| Compound | Space group | Method | Atomic volume [Å3/atom] |
|---|---|---|---|
| LiGd2Cu | #225 | PBE | 23.1 |
| NaLiMoO4 | #82 | r²SCAN | 15.1 |